Crystal; System; Method; Remark; Result
substitutional C at the O site with added H near the interface between amorphous Al2O3 and bixbyite In2O3(001); at a depth of 0.4 Å in amorphous Al2O3 from interface 1; HSE06; "one site in one model; this method missed its lab check"; isotropic C-13 hyperfine coupling of the atom with the most spin (charge state +2) 46.1 MHz
H-decorated C_Si near the interface of SiO2 on 4H-SiC(11-20); 6.8 Å from interface 1, 4H-SiC side; HSE06; "one site in one model; this method missed its lab check"; isotropic C-13 hyperfine coupling of the atom with the most spin (charge state 0) 101.8 MHz